## BeSnPSb (space group Cc)
PBE0 results
calculated smallest direct gap: 1.534 eV

## Hf2PdSb3 (space group P-4m2, no. 115)
DFT-PBEsol results
bulk modulus: 116 GPa

## C4H5BrAtN3 (space group P-1, no. 2)
rVV10 results
energy of formation: -0.1 eV/atom

## Cd7MgSeTe7 (space group R3m, no. 160)
DFT-PBEsol results
hole mass (harmonic mean over directions): 0.181 m_e